DFT results

## gas-phase reaction PH2(vinyl) → PH3 + C2H2
r²SCAN-D4//PBE0-D3(BJ) results
remark: not checked against measurements
enthalpy change of the reaction at 298 K: 161.4 kJ/mol

## O interstitial near the SiO2/Si3N4 interface, site in a-Si3N4 at 2.4 Å from interface no. 1, coordinated by 2 Si in the 0 state and by 2 Si in the -2 state
HSE06 results
remark: one site in one model; this method missed its lab check
(0/-2) charge transition level above the VBM of amorphous Si3N4: 1.92 eV
(0/-2) charge transition level below the CBM of amorphous Si3N4: 2.52 eV
(0/-2) charge transition level above the VBM of amorphous SiO2: 4.34 eV
(0/-2) charge transition level below the CBM of amorphous SiO2: 3.13 eV

## first transition state in the aqueous cleavage of the Si-O bond of SiH3-OH by HF2⁻, 3 further explicit waters, etchant at 1 mol/L, associative path; at this point: Si-F forms and 2 H transfers
ωB97M-V/SMD//B3LYP-D4 results
Si–O(leaving group) Wiberg bond index: 0.72
IAO partial charge of the central Si: 1.04 e
charge of the departing O atom in the intrinsic atomic orbital basis: -0.91 e
forming-bond Si–F Wiberg index: 0.19

## cubic boron nitride (BN) in F-43m, No. 216, molybdenum interstitial defect (Mo_i)
DD-RSH-CAM results
remark: a lower state may be missing; not converged with the cell's size; less sure for a partly filled d or f shell; this method missed its lab check
(+/0) defect level above the top of the valence band: 2.72 eV
donor ionization energy (+/0): 3.82 eV
(0/2-) defect level above the top of the valence band: 5.97 eV
(0/2-) defect level below the bottom of the conduction band: 0.57 eV

## pristine W(100), one impact of a neutral 15 eV He atom, incident along the normal, on a line that passes 1.81 Å from W at the top and 1.89 Å from W at the top, slab at 0 K, at the moment of the greatest force on the projectile
r²SCAN molecular dynamics results
remark: one trajectory, not a mean
force on the bombarding species: 26.4 eV/Å
distance r from the incident particle to the nearest W atom: 1.25 Å
projectile depth coordinate measured from the host's highest atom (positive into the solid): 5.55 Å
kinetic energy carried by the projectile: 1.98 eV

## amorphous InGaZnO4 (cooled at 270 K/ps), Ga atom (bonded to 5 O; 3.07 Å from the defect) at interstitial H (charge +1; as a hydroxyl; nearest metals Ga at 2.4 Å, In at 2.6 Å, In at 2.8 Å, Zn at 2.9 Å and Ga at 3.1 Å)
r2SCAN results
remark: such values missed their lab check; a learned potential made the glass
gallium-71 quadrupolar coupling C_Q: -16.3 MHz
quadrupole asymmetry parameter η: 0.68

## alpha-cristobalite SiO2 (101) surface, single silanol coverage 4.9 /nm², reaction O-Sn(NMe2)3* + H2O + H2O → O-Sn(NMe2)2(OH)* + HNMe2 + H2O (co-reactant's ligand exchange; following O-H* + Sn(NMe2)4 → O-Sn(NMe2)3* + HNMe2; the grafted Sn is bonded to one O of the surface), 1.63 nm² supercell
RPBE//r²SCAN+rVV10 results
remark: not checked against measurements
co-adsorption energy of the two molecules in the initial state, with negative values meaning binding: -0.61 eV
reaction energy after desorption of the gaseous product, relative to the separated reactants: -0.52 eV
reaction energy at the most stable site found, from separated reactants to separated products: -0.59 eV
reaction energy ΔE, separated reactants → adsorbed products (before desorption): -0.48 eV
total E_des of the two product gases: -0.05 eV

## In-Ga-Zn oxide (amorphous, 5:1:6 metal atomic ratio), O atom (of a hydroxyl; neighbours Zn at 1.94 Å (which has 4 O), Zn at 2.22 Å (5 O), In at 2.26 Å (6 O); H at 0.991 Å; 0.99 Å from the defect) at interstitial H (charge +1; as a hydroxyl; nearest metals Zn at 2.2 Å, Zn at 2.3 Å, Zn at 2.4 Å, In at 2.8 Å and In at 2.9 Å), 1 eV broadening, energies calibrated against the measured ZnO peak
r²SCAN with a full core hole results
remark: not checked against measurements; a learned potential made the glass
O K-edge absorption intensity at the top of peak 1 of 2 (as a cross section): 1.44 Mb
oxygen K-edge photoabsorption cross section at peak 2 of 2: 0.45 Mb

## aqueous cleavage of the Si-O bond of SiF2-O in the ring SiF2O(SiH2O)4 (a cluster model of SiO2) by HF2⁻, 1 M etchant, 3 more waters treated explicitly, associative channel
ωB97M-V/C-PCM//B3LYP-D4 results
remark: this method missed its lab check; in ωB97M-V/SMD it lies below a neighboring minimum, so is no barrier from that side
Gibbs free energy of TS3 (H transfer) relative to the separated reactants at 25 °C: -9.1 kJ/mol

## Si–O bond hydrolysis of SiF3-OH in water, associative pathway in pure water, 3 extra explicit H2O
ωB97M-V/SMD//B3LYP-D4 results
remark: this method missed its lab check
G_rel of the reactant complex (RC) at 25 °C, with the infinitely separated reactants set to zero: 11.5 kJ/mol
ΔG_TS1 relative to the sum of the isolated reactants (Si–O bond making, T = 25 °C): 13.8 kJ/mol
Gibbs energy change from the separated reactants to the first intermediate (adduct) at 25 °C: 7.3 kJ/mol
Gibbs free energy of the second intermediate (adduct) relative to the separated reactants at 25 °C: 8.6 kJ/mol
Gibbs free energy of TS3 (H transfer) relative to the separated reactants at 25 °C: 9.4 kJ/mol
ΔG(separated reactants → adduct IM3) at 25 °C: 9.2 kJ/mol

## H-capped Si0.5Ge0.5(100)-(2×1) (one H per dimer atom) after uptake of 0.8 HCl per nm², removal of one surface atom as SiH2(g), 1.23 nm² supercell
r²SCAN+rVV10 results
remark: not checked against measurements; a rebuilt layer, which a real surface needn't reach; an upper bound; one random arrangement of the alloy
removal energy at the easiest site found, with any ligands taken from the surface: 4.92 eV

## gas-phase reaction Sn(NEtMe)4 + H2O → Sn(NEtMe)3(OH) + HNEtMe
transition-state theory on r²SCAN-D4//PBE0-D3(BJ) results
remark: not checked against measurements; the reactants first form a complex; the barrier from the reactants' complex may be much higher
log10(k′/s⁻¹), with k′ the pseudo-first-order rate constant at 100 Pa co-reactant and 200 °C: 2.9
log10(k′/s⁻¹), with k′ the pseudo-first-order rate constant at 100 Pa co-reactant and 300 °C: 2.7
log10(k′/s⁻¹), with k′ the pseudo-first-order rate constant at 100 Pa co-reactant and 400 °C: 2.5

## near-interfacial V_O in an amorphous Al2O3/InGa3Zn2O8 bilayer, both layers amorphous, distance to interface 1 = 4.9 Å, in a-InGa3Zn2O8, nearest neighbors 1 × Ga, 1 × In, 1 × Zn
HSE06 results
remark: one site in one model
integrated spin density in charge state 0: 0.00 μB
shortest Zn-In distance across the vacancy in charge state 0: 2.94 Å

## cubic magnesia (MgO) in Fm-3m, No. 225, palladium atom occupying a magnesium lattice site (PdMg), ground-state structure at each charge state q
r2SCAN results
remark: the supercell may bias an open shell's anisotropy; not checked against measurements
(dE_f/dε_∥)_min over orientations, (001) biaxial strain, tension positive, q = -1, E_F = E_VBM: -195 meV/%
biaxial strain coefficient of the defect formation energy ((001) plane, tensile positive), highest value over all orientations, charge state -1, Fermi energy at the valence-band edge: -61 meV/%
rate of change of the formation energy with uniaxial-stress tensile strain along [110], q = -1, Fermi energy at the valence band edge, lowest value over orientations: -93 meV/%
formation energy change per unit tensile strain under [110] uniaxial stress, highest value over orientations, q = -1, E_F at the valence band maximum: -29 meV/%

## cubic gallium(III) arsenide, boron interstitial defect (B_i), in the energetically most favorable arrangement on its migration route
HSE06 results
remark: a rival form or path lies close; the same calculation in r2SCAN missed its lab check
lowest principal value of the elastic dipole tensor for q = +1, E_F = E_VBM (positive = expansive): 0.7 eV
intermediate principal component of the defect elastic dipole in charge state +1, Fermi energy at the valence-band maximum, positive for a defect that expands the host: 7.9 eV
largest principal value of the elastic dipole tensor in charge state +1 with the Fermi level at the VBM (positive for lattice expansion): 16.6 eV

## isolated Co⁰–Pb⁰ atom pair, spin-polarized (unrestricted), lowest state found
scalar-relativistic r²SCAN results
total spin squared ⟨S²⟩ at an interatomic distance of 0.8 Å: 3.76
total spin squared ⟨S²⟩ at an interatomic distance of 0.9 Å: 3.76
total spin squared ⟨S²⟩ at an interatomic distance of 1 Å: 3.76
total spin squared ⟨S²⟩ at an interatomic distance of 1.1 Å: 3.77
total spin squared ⟨S²⟩ at an interatomic distance of 1.2 Å: 3.77
total spin squared ⟨S²⟩ at an interatomic distance of 1.3 Å: 0.86

## β-Si3N4(0001) with 6.0 OH and 6.0 NH per nm², carrying the product of Mo(CO)6 → Mo(CO)5* + CO, reaction Mo(CO)5* + H2 → Mo(CO)5(H2) (which leaves the surface), 1.50 nm² cell
rev-vdW-DF2//r²SCAN+rVV10 results
remark: not checked against measurements; the saddle may be that of another motion; the slab has a lower form
activation energy from the adsorbed state: 0.63 eV
apparent activation energy relative to the separated reactants: 0.55 eV

## amorphous GaZnO_x (Ga/Zn = 1/5), O atom (bonded to 3 Zn; 2.86 Å from the defect) at an O vacancy holding one H (charge +1; as H on metal; the missing O was bonded to 4 Zn; nearest metals Zn at 1.7 Å, Zn at 2.1 Å, Zn at 2.8 Å, Zn at 3.2 Å and Zn at 3.6 Å)
LAK on r²SCAN geometries results
remark: such values missed their lab check; a learned potential made the glass; includes a lasting rearrangement of the glass
¹⁷O C_Q: 4.36 MHz

## C in Fd-3m, 30° Shockley partial, Burgers vector 1/6⟨112⟩, line along ⟨110⟩, glide plane (111), core structure: shuffle set, without the glide set's core column, dipole array with cores 12 Å apart
r2SCAN results
remark: this method missed its lab check
core energy relative to the lowest-energy core structure in r2SCAN: 1.194 eV/Å

## pristine Cu(111), reaction Hf(NO3)4 → HfN4O12* (with its ring open) at a full inhibitor layer of acetylacetone (enol) (bound by Hacac → C5H7O2* + ½ H2; 2.7 per nm²), less one molecule per cell,, surface cell area 1.48 nm², p = 10 Pa
transition-state theory on r²SCAN+rVV10 results
remark: not checked against measurements; an upper limit; with estimated vibrations
log10 of the reaction probability per surface collision at 250 °C: 0.0

## gaseous Si(OEt)3, name: triethoxosilicon
ωB97M-V//ωB97X-D3(BJ) results
cation energy change on optimisation from the neutral molecule's geometry: -1.67 eV
energy of the relaxed anion relative to the anion at the neutral geometry: -0.95 eV

## gaseous ZrH3(SH), name: trihydrido(sulfanyl)zirconium
ωB97M-V//ωB97X-D3(BJ) results
Zr 4d AO contribution to the excess-electron MO (optimized anion): 92 %
excess-electron MO fraction outside the free atoms' occupied AO shells (optimized anion): 4 %
r_rms of the extra electron's orbital in the relaxed anion: 1.6 Å

## electron-attachment-induced fragmentation of vapor-phase PbH2 into PbH⁻ and neutral H
r²SCAN-D4//ωB97X-D3(BJ) results
remark: not checked against measurements
thermochemical threshold at 0 K: 1.11 eV

## gas-phase dissociative ionization e⁻ + SiPh(OMe) → Si(OMe)⁺ + Ph + 2 e⁻
r²SCAN-D4//ωB97X-D3(BJ) results
remark: not checked against measurements
thermochemical threshold at 0 K: 9.80 eV